With HSE12+SOC, we obtain for Li2TlAsS4 (space group I-42m) a calculated lowest direct bandgap of 2.701 eV and an orientationally averaged effective hole mass (harmonic average) of 0.692 m_e.
Calculations on the tetragonal NaAg2Cl3(100) surface (space group I4/mmm) (thickness t = 7.8 Å) with HSE yield a calculated lowest direct bandgap of 3.184 eV.
With optB88-vdW, we obtain for the tetragonal Rb2CaCl2I2(100) surface (space group I4/mmm) (thickness t = 13.3 Å) a calculated lowest direct bandgap of 3.746 eV.
Calculations on orthorhombic Ag2SnSSe2 (space group Cmc21) with HSE yield a calculated lowest direct bandgap of 0.933 eV.
With rMS-RPBEl, we obtain for the (110) surface of LaNiBi (space group F-43m) (11.7 Å film) (remark: doubtful: the gap is so narrow that the bands may be crossed or inverted) a calculated lowest direct bandgap of 0.142 eV.
With HLE17, we obtain for the trigonal Rb2NaIrBr6(10-10) surface (space group P-3m1) (thickness t = 12.7 Å) a calculated lowest direct bandgap of 2.254 eV.
Calculations on hexagonal SnZnS2 (space group P63mc) with HISS yield a calculated lowest direct bandgap of 2.536 eV.
With r²SCAN, we obtain for tetragonal Sc2MoO6 (space group P42/mnm) a calculated lowest direct bandgap of 2.135 eV.
Calculations on the monoclinic ordered Ga0.8Al0.2P0.8Sb0.2(010) surface (space group Cm) (thickness t = 3.9 Å) with HSE yield a calculated lowest direct bandgap of 2.591 eV.
Calculations on the (11-20) surface of Ca2AsI (space group R-3m) (8.7 Å film) with HISS+SOC yield a calculated lowest direct bandgap of 2.083 eV.
Calculations on the orthorhombic ordered CdS0.5Te0.5(010) surface (space group Pmc21) (thickness t = 22.5 Å) with r2SCAN+D3(BJ) yield a calculated lowest direct bandgap of 1.041 eV.
With HSE, we obtain for a (110) film of CdSnSb2 (about 14 Å thick, with Bi for the outermost Sb) a calculated lowest direct bandgap of 0.944 eV.